{"formula": "4H-carborundum", "sg": "P63mc", "case": "complex formed by a substitutional fluorine impurity at the carbon site and a substitutional vanadium impurity at the silicon site, 4H polytype, charge -1, spin 3/2, on the hexagonal site of Si and the quasi-cubic site of C, about Cs symmetry, nucleus: C with 3 Si at 1.84 to 1.85 Å and 1 V at 2.13 Å, 2.13 Å from the atom with the most spin, mean of 2 alike", "xc": "r2SCAN on HSE06 geometries", "remark": "in a test radical the isotropic part was over 25% off the all-electron value", "A_iso(¹³C) [MHz]": -6.63, "¹³C anisotropic hyperfine parameter b (A∥ = a + 2b) [MHz]": -0.43}
{"formula": "bare (001) surface of monoclinic HfO2", "case": "Cl atom (in Cl4Ta; bonded to Ta, and to Hf of the surface; one of 2 alike) of reacted TaCl5 (split into Cl4Ta (on Hf and O) and Cl (on Hf)), θ = 0.95 nm⁻²", "xc": "HSE06 ΔSCF on r2SCAN+rVV10 geometries", "remark": "not checked against measurements; the surface is metastable, as it has a lower form; other products may be lower", "Cl 2p3/2 core-level shift vs. the mean of the 5 Cl atoms bonded to Ta in gas-phase TaCl5 [eV]": -1.31}
{"formula": "hafnium zirconate (HfZrO4)", "sg": "Pc", "case": "complex formed by a substitutional fluorine impurity at the oxygen site and a substitutional lanthanum impurity at the hafnium site, polar orthorhombic phase, Hf and Zr in alternate (001) planes, charge -1, spin 1/2, on the O site with 1 Hf and 2 Zr at a mean 2.11 Å, about C1 symmetry, nucleus: O with 2 Zr at 2.14 to 2.15 Å and 2 Hf at 2.14 to 2.19 Å, 2.15 Å from the atom with the most spin", "xc": "PBEsol on HSE06 geometries", "isotropic ¹⁷O HFCC [MHz]": -0.79, "¹⁷O dipolar hyperfine coupling T (A∥ = a_iso + 2T) [MHz]": -6.29, "¹⁷O NQCC [MHz]": -0.77, "net unpaired spin inside the atomic Voronoi polyhedron [electrons]": 0.081}
{"formula": "α-aluminium oxide", "case": "complex formed by a substitutional hafnium impurity at the aluminum site and a substitutional hafnium impurity at the aluminum site, defect charge 0, spin quantum number 1, point symmetry close to -1 (Ci)", "xc": "HSE", "remark": "the ground state is unsure", "net unpaired spin on all aluminum atoms combined [electrons]": 0.06, "net unpaired spin on all hafnium atoms combined [electrons]": 1.38, "net unpaired spin on all oxygen atoms combined [electrons]": 0.56}
{"formula": "wurtzite indium(III) nitride", "sg": "P63mc", "case": "substitutional carbon impurity at the indium site, q = +1, with off-site relaxation of the carbon atom", "xc": "r2SCAN + T-matrix", "remark": "not checked against measurements; the defect's scattering is probably a little low; a charged defect's resonance can depend on the cell's size", "lowest resonance frequency in phonon scattering from the phase shifts, including broad resonances [THz]": 1.5}
{"formula": "freestanding (001)-oriented Hf0.5Zr0.5O2 thin film 6 cation layers thick, cut from the ferroelectric orthorhombic Pca2_1 phase", "case": "c polar axis, Hf and Zr ordered in alternate planes, 1×2 lateral cell, 2 pairs of OH⁻ (positive face) and H⁺ (negative face), 2 Sc at Hf sites plus 1 O vacancy per 53 Å² cell, dopants in the innermost layers", "xc": "r2SCAN+rVV10", "remark": "not checked against measurements; includes a rearrangement of a face", "Sc incorporation energy from bixbyite Sc2O3 with monoclinic HfO2 formed [eV per Sc]": 0.192}
{"formula": "the reactant complex of the gas-phase protolysis HfCl4 + (CH3)3CNH2 → Hf((CH3)3CNH)Cl3 + HCl", "case": "singlet", "xc": "ωB97X-D3(BJ)", "Hf-Cl bond length (bond that breaks during the reaction) [Å]": 2.36, "MBO(Hf–Cl) for the bond broken during the reaction": 1.04, "H-N bond length (bond that breaks during the reaction) [Å]": 1.02, "MBO(H–N) for the bond broken during the reaction": 0.95, "hafnium–nitrogen distance for the bond that the reaction forms [Å]": 2.42, "Mayer bond order for the hafnium–nitrogen bond established in the course of the reaction": 0.38}
{"formula": "interstitial Ge in amorphous SiOCN containing 11% H", "case": "averaged over cells with only the lowest-energy site of each counted", "xc": "r2SCAN+rVV10 on r2SCAN geometries", "remark": "not checked against measurements; the glass is a bond-switching model", "(2+/0) charge transition level above the VBM [eV]": 1.18}
{"formula": "amorphous In-Ga oxide (In:Ga = 2:1)", "case": "Ga atom (bonded to 5 O; 2.29 Å from the defect) at an O vacancy (charge 0; the missing O was bonded to 2 In and 2 Ga; nearest metals In at 1.8 Å, Ga at 1.8 Å, In at 2.1 Å, Ga at 2.3 Å and Ga at 3.7 Å)", "xc": "r²SCAN", "remark": "not checked against measurements; a learned potential made the glass; with the core hole its sign may differ", "initial-state Ga 1s core-level shift (CLS) from the mean Ga binding energy in the defect-free film [eV]": 0.27, "Ga 1s binding energy shift in the initial-state approximation, relative to the same atom without the defect [eV]": 0.10}
{"formula": "a-In-Ga-O (cation ratio In:Ga = 1:5)", "case": "H atom (neighbours Ga at 1.61 Å (which has 5 O); nearest O at 2.61 and 2.73 Å) at an O vacancy holding one H (charge 0; as H on metal; the missing O was bonded to 3 Ga; nearest metals Ga at 2.1 Å, Ga at 2.3 Å, Ga at 2.5 Å, Ga at 3.2 Å and In at 3.4 Å)", "xc": "HSE06 on r2SCAN geometries", "remark": "a learned potential made the glass; this form is never the stable one in HSE06", "s contribution to the local spin moment in the PAW sphere [electrons]": 0.001}
{"formula": "baddeleyite (zirconium oxide)", "case": "complex formed by a substitutional germanium impurity at the zirconium site and a substitutional magnesium impurity at the zirconium site, net charge -2 e", "xc": "r²SCAN", "remark": "such values missed their lab check", "oxygen 1s initial-state core-level shift (CLS) in binding energy with respect to the pristine crystal, for the one atom with the highest value among 3 inequivalent types 3.0 Å from the center of the defect [eV]": -0.20, "initial-state O 1s ΔBE referenced to the defect-free host (1 atom, distance to defect center 3.3 Å, algebraic minimum over 2 nonequivalent sites at that distance) [eV]": -1.03, "initial-state O 1s core-level shift (CLS, binding-energy scale) from pristine bulk for one atom in the shell 3.3 Å from the defect center, higher in value of the shell's 2 site classes [eV]": -0.07, "initial-state O 1s BE shift vs. pristine bulk (one atom, 3.9 Å from defect center) [eV]": -0.24, "initial-state O 1s BE shift vs. pristine bulk (one atom, 4.0 Å from defect center) [eV]": -0.79, "initial-state O 1s BE shift vs. pristine bulk (one atom, 4.2 Å from defect center) [eV]": -0.80}
{"formula": "amorphous In-Ga-Zn-O (In:Ga:Zn = 1:2:1)", "case": "O atom (neighbours Ga at 1.82 Å (which has 4 O), Ga at 1.88 Å (4 O), Zn at 2.03 Å (5 O); 3.13 Å from the defect) at an O vacancy (charge 0; the missing O was bonded to 2 Ga and 1 Zn; nearest metals Ga at 1.6 Å, Ga at 1.9 Å, Zn at 2.6 Å, Ga at 3.0 Å and Ga at 3.1 Å)", "xc": "HSE06 on r2SCAN geometries", "remark": "such values missed their lab check; a learned potential made the glass", "oxygen-17 quadrupolar coupling C_Q [MHz]": 6.01, "quadrupolar asymmetry": 0.08}
{"formula": "the aqueous equilibrium [Pb(HSO4)(H2O)5]⁺ ⇌ [Pb(SO4)(H2O)3] + 2 H2O + H⁺", "case": "ligand, in any protonation state: sulfate", "xc": "ωB97M-V/SMD//B3LYP-D4 with no outer waters and a literature proton hydration energy", "remark": "this method missed its lab check; the method's mean absolute error on like measurements is 4.1 log units", "−log Ka at 25 °C": -5.3, "ΔrG⦵(25 °C) [kJ/mol]": -30.4}
{"formula": "reaction Ir(CO)2* → Ir(CO)* + CO* on Si-terminated IrSi(011) (axes b < a < c) precovered with 15.3 Si per nm²", "case": "surface cell area 1.57 nm²", "xc": "rev-vdW-DF2", "remark": "this method puts whole depositions too far uphill; the surface itself rearranges; the layer rearranges into a lower form than its reference; an adsorbed state may be short-lived; the layer is metastable", "reaction energy with each species adsorbed separately [eV]": 0.21}
{"formula": "an adatom of Cl on the Se face on free-standing monolayer MoSSe (Janus 2H)", "xc": "dielectric-dependent range-separated hybrid r2SCAN", "most stable charge state for EF at midgap [e]": -1, "upper end of the range of stable charges [e]": 1, "lowest accessible stable charge state q [e]": -1}
{"formula": "reaction Ti(N(CH3)2)4(g) + 1/3 Si3H8(g) → TiSi(s) + 4 CH3NCH2(g) + 10/3 H2(g)", "xc": "RPBE//rev-vdW-DF2", "remark": "this method missed its lab check, putting depositions too far uphill", "reaction energy without zero-point or thermal corrections [eV]": 3.99, "ΔG_rxn (200 °C, each gas at 1 bar) [eV]": -0.53, "ΔG_rxn (300 °C, each gas at 1 bar) [eV]": -1.32, "ΔG_rxn (400 °C, each gas at 1 bar) [eV]": -2.11}
{"formula": "a-In-Ga-O (cation ratio In:Ga = 1:2)", "case": "O atom (bonded to 2 In and 1 Ga; 3.16 Å from the defect) at an O vacancy holding two H (charge +2; as one H on metal and a hydroxyl; the missing O was bonded to 1 In and 2 Ga; nearest metals Ga at 1.9 Å, In at 2.2 Å, Ga at 2.5 Å, Ga at 2.8 Å and Ga at 3.6 Å)", "xc": "LAK on r2SCAN geometries", "remark": "such values missed their lab check; a learned potential made the glass", "oxygen-17 quadrupolar coupling C_Q [MHz]": 3.93}
{"formula": "MoF6 + HBr → MoBrF5 + HF (gas-phase protonolysis)", "xc": "ωB97X-D3(BJ)", "Δ‡S at 298 K and 1 bar (singlet PES, referenced to separated reactants) [J/(mol K)]": -135.1, "ΔE_ZPE (singlet TS minus separated reactants) [kJ/mol]": 2.3}
{"formula": "NiAl", "sg": "Pm-3m", "case": "I trapped at a vacancy of Ni, I next to 8 Al and 6 Ni, including the vacancy's formation, I taken from HI with release of H2, removed Ni referred to the pure element", "xc": "RPBE on rescaled r2SCAN geometries", "remark": "not checked against measurements", "E_sol (no ZPE) [eV]": 6.41, "zero-point-corrected dissolution energy (zero-point term from r²SCAN) [eV]": 6.43}
{"formula": "gas-phase protolysis Pt(CH3)(NH2)2Cp + NH3 → Pt(NH2)3Cp + CH4", "xc": "PBE0-D3(BJ)//ωB97X-D3(BJ)", "remark": "the same calculation in ωB97M-V missed its lab check on activation energies", "activation enthalpy ΔH‡ at 298 K for the singlet pathway from isolated reactants [kJ/mol]": 155.9}
{"formula": "Ir_Si in MoSi2(112) (tetragonal phase, Si termination, depth 0.5 Å)", "xc": "BEEF-vdW on rescaled rev-vdW-DF2 geometries", "remark": "the same calculation in rev-vdW-DF2 missed its lab check on pure metals; metastable, as a structure with a displaced host atom lies lower", "formation energy of substitutional Ir on the Si site (referenced to the elemental solids) [eV]": 0.34, "energy of segregation from the corresponding site 4.4 Å deep to this site (negative if favorable) [eV]": -2.29}
{"formula": "Nb(CF3)Cl3 + Cl⁺ dissociation channel of isolated Nb(CF3)Cl4⁺", "xc": "ωB97M-V//ωB97X-D3(BJ)", "remark": "not checked against measurements", "dissociation energy D_0 [eV]": 6.82}
{"formula": "a-In-Zn-O (cation ratio In:Zn = 2:1)", "case": "O atom (bonded to 3 In; 3.77 Å from the defect) at interstitial H (charge -1; as H on metal; nearest metals In at 1.8 Å, In at 1.8 Å, In at 3.2 Å, In at 3.5 Å and In at 3.6 Å)", "xc": "r²SCAN", "remark": "not checked against measurements; a learned potential made the glass; usually not the lowest form at this charge; includes a lasting rearrangement of the glass; without the cell's charged background, about 0.2 eV higher per unit of positive charge; with the core hole its sign may differ", "initial-state O 1s core-level shift (CLS) from the mean O binding energy in the defect-free film [eV]": -0.17, "O 1s binding energy shift in the initial-state approximation, relative to the same atom without the defect [eV]": 0.00}
{"formula": "alpha-quartz silicon dioxide", "sg": "P3221", "case": "complex formed by a substitutional zirconium impurity at the silicon site and a substitutional zirconium impurity at the silicon site, charge +1, spin 1/2, about C1 symmetry, nucleus: Zr with 4 O at 1.91 to 2.10 Å, part of the defect, 2.1 Å from the atom with the most spin", "xc": "r2SCAN on HSE06 geometries", "net unpaired spin inside the atomic Voronoi polyhedron [electrons]": -0.007}